Computed values

- Cu4Pr3Ba in R-3m: r²SCAN+rVV10 shear modulus 13 GPa, E-modulus 35 GPa